DFT results

We ran LAK on orthorhombic ordered NaAl₀.₅Ga₀.₅F₄ (Amm2, no. 38) (remark: doubtful: it includes the strain energy of another functional's geometry) and found that its ΔH_mix relative to NaAlF₄ (Cmcm) and NaGaF₄ (Cmcm) is 5.828 meV/atom.